{"compound": "cobalt palladium carbide Co₃PdC", "space_group": "Pm-3m", "method": "N12", "frequency of the lowest Γ-point optical mode (negative values denote imaginary frequencies) [1/cm]": 18.97}